Simulation summary

Calculations on C6H14N4O4Te2 [P-1] (under an applied pressure of 2 GPa) with rVV10 yield a lowest ω_opt(Γ) (< 0 if imaginary) of 51.06 cm^-1.
Calculations on Mg4ZnSeTe4 [Cm] with r2SCAN meta-GGA yield a mean atomic volume of 31.1 Å^3/atom.
Calculations on La2NiCu [Amm2] with vdW-DF2 yield a DOS near EF (about ±0.2 eV) of 1.030 states/eV per atom and a mean Fermi velocity ⟨vF⟩ of 2.921 10⁵ m/s.
With GGA-PBEsol, we obtain for Ta4N5 [I4/m] (uniaxially strained by -4.5% along [100]) a mean atomic volume of 10.7 Å^3/atom.
With HSE06 hybrid DFT, we obtain for BeHgZn2S4 [R3m] a calculated bandgap energy of 2.13 eV.
Calculations on Mn8Zn [I4/mmm] with GGA-PBEsol yield a mean atomic volume of 10.8 Å^3/atom.
Calculations on Ti2VSn [Cmcm] with GGA-PBEsol yield a mean atomic volume of 16.5 Å^3/atom.
Calculations on Cs2TeCl4Br2 [I4/mmm] with HSE06 hybrid DFT yield an electron effective mass m* of 0.62 mₑ.
With HISS, we obtain for 2H-SrNiO3 (uniaxially strained by +3% along [1-100]) a calculated bandgap energy of 3.73 eV.
Calculations on GaBAs2 [Cm] with r2SCAN meta-GGA yield a mean bond length between the Ga site and its 4 nearest neighbours of 2.386 angstrom.
Calculations on Ba2PtNiO6 [R-3] (on the lattice of Sr2PtNiO6) with mBEEF yield a DOS near EF (about ±0.2 eV) of 0.954 states/eV per atom, a near-EF spin polarization of 11.28 % and a maximum site-projected spin moment of 1.336 μB.
With PBEsol+D3(BJ), we obtain for CdSr2O3 [C2/c] an electron effective mass m* of 0.27 mₑ.
Calculations on Ti2Rh2Co2ZnAl [P-4m2] with MS0 yield a calculated bandgap energy of 0.00 eV.
Calculations on CuIr7 [Fm-3m] with r2SCAN meta-GGA yield a DOS near EF (about ±0.4 eV) of 1.195 states/eV per atom, a Hill shear modulus of 181.2 GPa, an E_VRH of 462.8 GPa, a highest Γ-point phonon frequency of the simulation cell of 209.5 cm^-1, an isotropic Poisson ratio (VRH) of 0.277 and a longitudinal wave velocity of the polycrystalline aggregate of 5.299 km/s.
Calculations on Ta2Rh2GaAl [P-6m2] with GGA-PBEsol yield an elastic stiffness constant C33 of 361.2 GPa, an elastic stiffness constant C44 of 29.01 GPa, an isotropic Poisson ratio (VRH) of 0.368, a longitudinal wave velocity of the polycrystalline aggregate of 4.883 km/s, a speed of sound (shear waves, polycrystal) of 2.232 km/s and an elastic-constant Debye temperature TD of 304.3 K.
Calculations on Lu6O3N2 [C2/m] with r2SCAN meta-GGA yield a formation energy per atom of -2.39 eV per atom.